Within DD-RSH-CAM, Y_Ga in α-gallium sesquioxide [R-3c, #167] (remark: the carriers may be the host's own; a charge may not be stable) is found to have a q_max (stable charge states) of 2 e.
Within DD-r2SCAN, Be_B in c-boron nitride (in its lowest form at each charge) (remark: not checked against measurements) is found to have an elastic dipole P at charge -1, Fermi level at the valence band maximum, with P_ij = P δ_ij (positive for expansion of the host) of 7.0 eV.
the tetragonal (P42/nmc) phase of Hf0.5Zr0.5O2 doped with Cd on 6.25% of cation sites, with 3.12% of the O sites vacant for charge compensation (stress-free, one quasi-random Hf15Zr15Cd2O62 cell) was studied in DFT (PBEsol) (remark: not checked against measurements; the tetragonal cell is distorted, and is tetragonal only on average), where its average high-frequency dielectric constant ε_∞ equals 5.30.
Within LDA on r2SCAN+rVV10 geometries, an La_Hf–V_O pair at the 180° domain wall lying in the (010) plane of the polar o-phase (Pca2₁) of Hf0.5Zr0.5O2 (with the tetragonal pattern reversed and the polar layers in register, which is locally Pbca, cations ordered in planes that alternate along c, charge +1, defect at (0, 0, 0) and (-0.25, -0.25, 0.25) of the non-polar parent's cell, 3-fold O site, one defect per 53 Å² of wall, wall moving with oxygen crossing the cation plane) (remark: not checked against measurements) is found to have a total barrier to moving the same area of domain wall with no defect present of 0.766 eV.
Within B2GP-PLYP-D3(BJ)//ωB97X-D3(BJ), the gas-phase dissociation MeSO3H → CH3SO2 + OH (parent molecule: methanesulfonic acid) (remark: not checked against measurements) is found to have a bond dissociation energy D_0 of 3.65 eV.
Within PBEsol on HSE06 geometries, an O vacancy with added 2 H (charge +2; 1.2 Å into the amorphous Al2O3 from the interface; nearest its centre are H at 1.5 Å, Al at 1.9 Å and O at 2.0 Å) in a stack of all-amorphous Al2O3-on-InGaZn4O7 stack (remark: atoms' shifts narrowly missed their lab check; one small model of the interface; includes a wider rearrangement of the stack) is found to have a defect-induced O 1s core-level binding-energy shift without final-state effects, for an individual atom 4.9 Å from the defect centre of 0.38 eV.
Within r2SCAN meta-GGA, Sn at the symmetric (10-12)[1-210] tilt GB in Ru (hcp) (1.46 solute atoms per nm²) (remark: this method missed its lab check) is found to have a most negative segregation energy among the sites, from the most stable site in bulk Ru (negative = attractive) of -0.50 eV.
Sc substituting for Al at the coincidence interface of Al3Sc(111) with Si-terminated 3C-SiC(111) (one antisite atom per 1.16 nm², matched at 4:13 surface cells, rotated by 13.9°, SiC strained by 4.1% and 4.1%) was studied in r2SCAN meta-GGA (remark: this method missed its lab check; an idealized interface, with no sites tried inside the SiC; the conductor would break within itself first; includes a transfer of charge that parted faces wouldn't have), where its Rice–Wang change in the work of separation per antisite atom on the SiC fracture surface (negative if embrittling) equals 0.80 eV and its change in W_sep per unit area, antisite on the SiC side after fracture equals 0.11 J/m^2.
Within r2SCAN on r2SCAN+rVV10 geometries, a surface Mo atom (bonded to H and 10 Mo, and to C of the adsorbate; level with the adsorbate-free surface's top heavy atom; one of 2 alike) beside reacted SiMe2(NMe2)2 (split into C5H15N2Si (on Mo) and CH3 (on Mo)) on pristine Mo(110) (coverage 0.89 per nm²) (remark: other products may be lower) is found to have a Bader effective charge of molybdenum in the ground state of 0.12 e and a Bader charge on core-ionised Mo, counting the hole's positive charge of -0.32 e.
Within HSE06 on r2SCAN+rVV10 geometries, Be-doped zincblende Al0.67Sc0.33N (12.5% cation substitution) with charge-compensating vacancies on 4.17% of the N sites (stress-free, one quasi-random Al26Sc16Be6N46 cell) (remark: not checked against measurements) is found to have a VBM relative to wurtzite, aligned at the anions of -0.20 eV and a CBM relative to wurtzite CBM (aligned at the anions) of 0.05 eV.
The ligand transfer F* + HCl → Cl* + HF, which hands Cl to a top Hf atom (originally bonded to 5 F and 3 O) on F-terminated m-HfO2(-111) (18.3 F nm⁻²) (1.31 nm² cell) was studied in r2SCAN+rVV10 (remark: the ligand ends on another atom; the starting site has a lower form; the surface is metastable, as it has a lower form), where its zero-point contribution to the reaction energy with reactants and products both at infinite separation equals 0.04 eV.
F atom transfer from adsorbed SiCl3F to the Si-terminated C54-TiSi2(111) surface, leaving SiCl3* was studied in r2SCAN+rVV10//rev-vdW-DF2 (remark: not checked against measurements), where its reaction energy with each species adsorbed separately equals -0.20 eV.
Within binary-encounter-Bethe (BEB) theory on Hartree-Fock orbitals with an ωB97M-V threshold, gaseous BBr2(SH) (name: dibromo(sulfanyl)borane) (remark: not checked against measurements) is found to have an electron-impact total ionization cross section (TICS) at 12 eV of 0.425 Å², an electron-impact total ionization cross section (TICS) at 15 eV of 2.27 Å², an electron-impact total ionization cross section (TICS) at 20 eV of 5.61 Å², an electron-impact total ionization cross section (TICS) at 30 eV of 9.73 Å², an electron-impact total ionization cross section (TICS) at 50 eV of 12.7 Å² and an electron-impact total ionization cross section (TICS) at 70 eV of 12.9 Å².
the gas-phase dissociative ionization e⁻ + SiMe(SH) → SiMe⁺ + SH + 2 e⁻ was studied in r2SCAN-D4//ωB97X-D3(BJ) (remark: not checked against measurements), where its minimum energy thermochemically required for the reaction at 0 K equals 10.92 eV.
the dissociation of adsorbed Ta(CH3)3 to adsorbed Ta(CH3)2 and CH3 on N-terminated ε-TaN(10-11) was studied in rev-vdW-DF2 (remark: this method missed its lab check), where its reaction barrier measured from the adsorbed reactant equals 0.21 eV.
the ligand redistribution WF6(g) + AlH3(g) → WHF5(g) + AlH2F(g) was studied in ωB97M-V//ωB97X-D3(BJ) (remark: not checked against measurements), where its H(TS) − ΣH(isolated starting reactants) at 298 K for step 2 of 2 on the singlet path equals -55.2 kJ mol⁻¹.